First-principles data

Calculations on MgVO2 [Fd-3m] with r2SCAN meta-GGA yield a bulk modulus of 178 GPa.